Q: What does r²SCAN give for Zn/Ge co-substituted wurtzite AlN with cation-site fractions of 12.5% Zn and 12.5% Ge (stress-free, one quasi-random Al36Zn6Ge6N48 cell) (remark: the same calculation in r2SCAN+rVV10 missed its lab check)?
A: The thickness-mode electromechanical coupling coefficient kt² is 4.0 %.

Q: What does r²SCAN give for wurtzite Al0.75Sc0.25N with Ca on 4.17% of the cation sites and Zr on 4.17% of the cation sites (stress-free, one quasi-random Al32Sc12Zr2Ca2N48 cell) (remark: the same calculation in r2SCAN+rVV10 missed its lab check)?
A: The thickness-mode electromechanical coupling coefficient kt² is 15.9 %.

Q: What does HSE give for Mg/Zr co-substituted wurtzite AlN with cation-site fractions of 12.5% Mg and 12.5% Zr (stress-free, one quasi-random Al36Mg6Zr6N48 cell) (remark: the same calculation in r2SCAN+rVV10 missed its lab check)?
A: The thickness-mode electromechanical coupling coefficient kt² is 18.1 %.

Q: What does r2SCAN+rVV10 give for wurtzite AlN with Ca on 16.7% of the cation sites and Si on 16.7% of the cation sites ((0001) film at +1% biaxial strain, one quasi-random Al32Ca8Si8N48 cell) (remark: this method missed its lab check)?
A: The thickness-mode electromechanical coupling coefficient kt² is 5.6 %.

Q: What does r2SCAN+rVV10 give for wurtzite Al₀.₈₃Sc₀.₁₇N with 16.7% Y on the cation sublattice (stress-free, one quasi-random Al32Sc8Y8N48 cell) (remark: this method missed its lab check)?
A: The thickness-mode electromechanical coupling coefficient kt² is 16.4 %.

Q: What does HSE give for wurtzite AlN with Y on 25% of the cation sites, with the dopants filling whole columns along c (stress-free, Al36Y12N48 cell) (remark: the same calculation in r2SCAN+rVV10 missed its lab check)?
A: The thickness-mode electromechanical coupling coefficient kt² is 10.5 %.

Task: estimate the r²SCAN result for wurtzite Al0.67Sc0.33N with Zn on 8.33% of the cation sites and O on 8.33% of the anion sites (stress-free, one quasi-random Al28Sc16Zn4N44O4 cell) (remark: the same calculation in r2SCAN+rVV10 missed its lab check).
Answer: thickness-mode electromechanical coupling coefficient kt² 23.8 %

Task: estimate the HSE result for wurtzite AlN with 2.08% B on the cation sublattice (stress-free, one quasi-random Al47BN48 cell) (remark: the same calculation in r2SCAN+rVV10 missed its lab check).
Answer: thickness-mode electromechanical coupling coefficient kt² 6.8 %